First-principles data

Within DFT-r2SCAN, Na3InO3 (P-1) is found to have a lattice thermal conductivity in its best direction at 300 K by the Boltzmann equation in r2SCAN of 3.32 W/(m K).